Simulation summary

formula & symmetry & system & method & calculated electronic band gap [eV] & measured \\
\hline
PbSr2RhO5 & Immm & - & PBEsol+DMFT & 0.0 & - \\
indium tin chromium chloride (InSnCrCl6) & P3, No. 143 & - & HSE & 2.7 & - \\
Mn4C3O & Cmmm, No. 65 & - & HSEsol & 0.0 & - \\
SrMg2Hg6 intermetallic & Immm, No. 71 & +3.6% biaxial strain in (001), no Poisson relaxation & optB88-vdW & 0.0 & - \\
Cu2SnS2Te & Imm2 & - & HSE & 1.0 & - \\
silver bismuth telluride (AgBiTe2) & R-3m, No. 166 & initial symmetry R-3m & vdW-DF-cx & 0.0 & AgBiTe2 (rocksalt (B1), Fm-3m): band gap 0.3 eV \\
C8H6BrN3O2 & P-1, No. 2 & +2.4% biaxial strain in (001), no Poisson relaxation & DD-r²SCANH & 5.5 & - \\
strontium indium oxide (Sr3In2O6) & I4/mmm, No. 139 & biaxially strained by +1.5% in the (001) plane & DD-PBE0 & 2.5 & - \\
Ba2ZrSTe2Se & Immm & - & GGA-PBEsol & 0.0 & - \\
Hg2Cd3Se4Te & Imm2 & +2% biaxial strain in the (100) plane & HSE & 0.5 & - \\
SrCd6ZnAg3 intermetallic & Amm2, No. 38 & at p = 4 GPa & HSE & 0.0 & - \\
W2ReSSe5 & Cm, No. 8 & biaxially strained by +1.5% in the (001) plane & mBEEF & 0.0 & - \\
BaSrSbBr & R3m, No. 160 & keeping the BaSrSbI lattice & DSH & 2.3 & - \\
Ga2TeS & P-6m2, No. 187 & P3m1 ordering, 0% unlike pairs & HSE06+D3 & 1.2 & - \\
rubidium potassium sodium antimonide (RbKNaSb) & P63mc, No. 186 & - & DSH+SOC & 1.1 & - \\
CsO2Cl & Cmcm & +3% biaxial strain in the (100) plane & r²SCAN0 & 5.3 & - \\
In5P4Sb & R3m & - & GGA-PBEsol & 0.0 & - \\
Gd2NiZn3 & Pmm2 & +1.5% uniaxial strain along [010], other dimensions held & r²SCAN & 0.0 & - \\
PuGa2 intermetallic & P6/mmm, No. 191 & biaxially strained by +0.75% in the (11-20) plane & GGA-PBEsol & 0.0 & - \\
BaNi2Ga & P63/mmc & - & HSE & 0.0 & - \\
C2H9N11O8 & C2/c & at 0.5 GPa & DD-r²SCANH & 6.3 & - \\
magnesium cadmium tin oxide (MgCd2SnO4) & Imm2, No. 44 & at p = 10 GPa & BEEF-vdW & 0.0 & - \\
Sr2MgTe3 & P-3m1 & - & TASK & 3.0 & - \\
sodium beryllium lead phosphide (Na2BePbP2) & P3m1, No. 156 & -3% biaxial strain in (0001), no Poisson relaxation & B1WC & 0.7 & - \\
MgCN2 & R-3m, No. 166 & uniaxial [0001] strain of -2% & GW (G₀W₀@PBE) & 6.2 & - \\
titanium chromium sulfide (TiCr2S6) & C2/m, No. 12 & uniaxial [010] strain of -0.75% & HSE & 0.0 & - \\
NbMo3Co3 & P-6m2 & -2.25% uniaxial strain along [11-20] & HSEsol & 0.0 & - \\
titanium nickel platinum antimonide (Ti3Ni3PtSb4) & Cm, No. 8 & - & HSE & 0.7 & - \\
Cs2CuAuCl2Br4 & I4/mmm & -1% uniaxial strain along [100] & HSE & 1.3 & - \\
Os2PO5 & I41/amd, No. 141 & uniaxial [001] strain of -2% & r²SCAN & 0.0 & - \\
Ir2CoAl4 intermetallic & P4/mmm, No. 123 & - & PBEsol+DMFT & 0.0 & - \\
SbAl4PAs4 & Imm2, No. 44 & at p = 2 GPa & mBEEF & 0.0 & - \\